At the PBEsol on r²SCAN geometries level, solute Pd atoms in tungsten carbide (WC) (space group #187) (chemical potentials bounded by the elemental phases or spontaneous vacancy formation, competing compounds not considered) (remark: the same calculation in r2SCAN missed its lab check) shows an equilibrium activation energy for diffusion by the W vacancy mechanism, relative to its most stable site (W-rich limit) of 9.90 eV and a C-rich equilibrium activation enthalpy of diffusion via V_W, with its most stable site as the zero of energy of 9.40 eV.